Simulation summary

the H adatom on I-precovered, Al-terminated Al3Ti(110) (6.4 I/nm²) (in-plane cell area 1.4 nm²) was studied in rev-vdW-DF2 (remark: the layer has a lower arrangement that the search missed), where its nearest surface Al distance from adsorbate H equals 1.84 Å and its nearest surface Ti distance from adsorbate H equals 1.85 Å.